formula	system	theory	remark	result
native cobalt oxide, modelled as wurtzite CoO(0001) with 5.7 bridging OH/nm²	reaction C5H7O2* + H2O → Hacac + OH* at a full inhibitor layer of acetylacetone (enol) (bound by Hacac + OH* → C5H7O2* + H2O; 2.8 per nm²), 1.40 nm² periodic slab, gas held at 10 Pa	transition-state theory on HSE06-D3(BJ)//r²SCAN+rVV10	r2SCAN+rVV10 missed its lab check on layers' densities and losses; a higher saddle may lie on the way; a lower path may exist; includes a rearrangement of the surface; the saddle may be that of another motion	Arrhenius activation energy referenced to the adsorbed state at 250 °C 1.63 eV; log10(k/s⁻¹) from the adsorbed state at 250 °C -2.0
O vacancy with 2 added H near the a-SiO2/a-InGaZnO4 interface (model 2)	2.3 Å into the a-InGaZnO4 from interface 1	r2SCAN meta-GGA	one site in one model; one charge is only metastable; the glass itself may hold the carrier; the same calculation in HSE06 missed its lab check	(+2/+1) charge transition level above the VBM of amorphous InGaZnO4 2.46 eV
single gas-phase pair of neutral Na and Pb atoms	lowest-energy state found, with respect to the isolated atoms	scalar-relativistic Hartree-Fock	not checked against measurements	interaction energy ΔE_int at 0.25 Å 8617.8 eV; interaction energy ΔE_int at 0.3 Å 5546.8 eV; interaction energy ΔE_int at 0.35 Å 3753.1 eV; interaction energy ΔE_int at 0.4 Å 2635.7 eV; interaction energy ΔE_int at 0.45 Å 1894.3 eV; interaction energy ΔE_int at 0.5 Å 1382.9 eV
clean Si(001)-2×1	band of the Sb-H stretch of SbH2 bonded to Si (the higher in wavenumber of 2 such; one mode per cell) at the reacting site after the step SbH3(g) → SbH2* + H* (at the two atoms of one dimer (bare Si and bare Si)), 2.4 nm² cell	GGA-PBEsol	the product may have lower forms	harmonic vibrational frequency 1838 1/cm
Σ55 (756)[11-2] symmetric tilt grain boundary in fcc Rh	-	LAK + Landauer transport	the same calculation in r2SCAN missed its lab check	area-specific resistance 0.289 fΩ m²; average electron reflection coefficient 39.4 %; Landauer conductance per unit area 1.362 ×10¹⁵ S/m²
B solute at the (10-13)[1-210] STGB in hcp Ru	interstitial solute, N/A = 1.5 nm⁻²	r²SCAN + Landauer transport	this method missed its lab check on pure metals' clean boundaries; may not be converged	additional specific resistance due to the solute 0.012 fΩ m²; area-specific resistance 0.331 fΩ m²; average electron reflection coefficient 36.8 %; Landauer conductance per unit area 1.113 ×10¹⁵ S/m²
the reaction NH3* + Cl* → NH2* + HCl* on N/Ti-terminated TiN(100)	-	optB88-vdW//rev-vdW-DF2	the same calculation in rev-vdW-DF2 missed its lab check; freeing the products takes more than this barrier; a lower minimum lies just before the saddle; no saddle, and the path may rise further; a reactant or product has no intact minimum	barrier along the proposed path, relative to the separately adsorbed reactants 1.96 eV
reaction AlH3(N(CH3)3)* → AlH2(N(CH3)3)* + H* on Al-terminated θ-CuAl2(001) precovered with 21.9 Cu per nm²	1.46 nm² surface supercell	harmonic transition-state theory on r²SCAN+rVV10//rev-vdW-DF2	the same calculation in rev-vdW-DF2 missed its lab check on clean surfaces' barriers; the surface itself rearranges; the layer rearranges into a lower form than its reference; an adsorbed state may be short-lived; it may split as it lands; the layer has a lower arrangement that the search missed; the barrier may be far too high, as the path may not begin at the reactant's lowest pose; counts from the reactant's rearranged layer; the top may be too high, as its layer is in a higher form than the reactant's; the layer is metastable; may be too fast, as any rise to the separated fragments isn't counted	log10 k_fwd (s⁻¹) at 200 °C 13.0; log10 k_fwd (s⁻¹) at 300 °C 13.1; log10 k_fwd (s⁻¹) at 400 °C 13.1
the gas-phase reaction ScMe3 + H2O → ScMe2(OH) + CH4	-	PBE0-D3(BJ)	not checked against measurements; the reactants first form a complex; the barrier from the reactants' complex may be much higher	enthalpy of activation at 298 K (one step, relative to separated reactants) -98.0 kJ/mol; Eyring activation entropy of one step at 298 K and 1 bar, with separated reactants as reference -156 J/(mol K)
HF-adsorbed hydroxylated m-ZrO2 (001) surface, 7.5 bridging OH groups/nm²	associative (non-dissociative) adsorption at 0.93 nm⁻²	r²SCAN+rVV10	at best metastable, as a reacted form is lower in r2SCAN+rVV10	E_def(surface) 0.26 eV; ΔE_def of the adsorbate 0.15 eV; interaction energy (E_int) of the distorted fragments, adsorbate and surface -1.01 eV; E_ads,nl (nonlocal dispersion part of the adsorption energy) -0.09 eV; change in zero-point vibrational energy on adsorption 0.07 eV; highest harmonic ν̃ of the adsorbate 2622 1/cm
low-density a-InGaZnO4 (ρ = 5.53 g/cm³)	O atom (neighbours Ga at 1.89 Å (which has 5 O), Zn at 1.94 Å (4 O), Zn at 1.95 Å (4 O); 2.92 Å from the defect) at interstitial H (charge -1; as H on metal; nearest metals Zn at 1.6 Å, Zn at 1.7 Å, In at 2.3 Å, Ga at 3.3 Å and Zn at 3.5 Å)	LAK ΔSCF on r²SCAN geometries	not checked against measurements; a learned potential made the glass; usually not the lowest form at this charge; without the cell's charged background, about 0.2 eV higher per unit of positive charge	O 1s core-level binding energy shift relative to the O average in the defect-free film -0.37 eV
Cl-transfer step from adsorbed IrCl(CO)2 to the Ir(111) surface, IrCl(CO)2* → Ir(CO)2* + Cl*	-	harmonic transition-state theory on optB88-vdW//rev-vdW-DF2	the same calculation in rev-vdW-DF2 missed its lab check on barriers	log10 k_fwd (s⁻¹) at 200 °C 10.2; log10 k_fwd (s⁻¹) at 300 °C 10.7; log10 k_fwd (s⁻¹) at 400 °C 11.2; log10 of the site-normalized backward rate constant in s⁻¹ at unit coverages, 300 °C 11.3
(101) face of alpha-cristobalite SiO2 carrying 4.9 hydroxyls per square nanometre as single silanols	N atom (in C6H20HfN3O3Zr; bonded to 2 C and Zr; one of 3 alike) of the adsorbed product of the step Hf-O-H* + Zr(NMe2)4 → Hf-O-Zr(NMe2)3* + HNMe2 (earlier: HfCl4 binds at O-H and loses Cl as HCl, then H2O replaces the grafted group's Cl with OH, releasing HCl (three times)), at a coverage of 0.61/nm²	PBEsol ΔSCF on r²SCAN+rVV10 geometries	its lab check passed, but had no case like this; the product may have lower forms	binding energy Eb of the nitrogen 1s level with respect to the vacuum level of the surface without adsorbates (calibrated to one measured line) 403.15 eV
tetragonal (P42/nmc) ZrO2 with Ti on 3.12% of the cation sites	stress-free, one quasi-random Zr31TiO64 cell	r2SCAN meta-GGA	the same calculation in r2SCAN+rVV10 missed its lab check	energy relative to the polar orthorhombic Pca2_1 phase 24.0 meV per formula unit
bare Co(0001) slab	reaction [C2H5O]* + HfCl4 → Cl* + [C2H5O]HfCl3 at a full inhibitor layer of ethanol (bound by EtOH → C2H5O* + ½ H2; 5.4 per nm²), 1.47 nm² surface unit cell	rev-vdW-DF2//r²SCAN+rVV10	not checked against measurements	ΔEr for forming the adsorbed products from the non-interacting reactants -0.90 eV; reaction energy from the separated reactants to the separated products -0.42 eV
gaseous Si(SiH3)F2⁻	singlet, anion of: difluoro(silyl)silicon	ωB97X-D3(BJ)	-	Si–Si separation 2.448 Å; distance from the silicon centre to a ligand fluorine atom 1.682 Å; F-Si-F angle (at the central atom) 98 degrees; F-Si-Si angle (at the central atom) 96 degrees